Calculated properties

## 4H-SiC, N(i) center, 4H polytype, neutral, 1 unpaired electron
HSE06 (partly with r2SCAN force constants) + T-matrix results
remark: not checked against measurements; leaves out scattering by the defect's spin or reorientation; from a small supercell, whose images affect the defect strongly
resonant frequency of phonon–defect scattering: 6.2 THz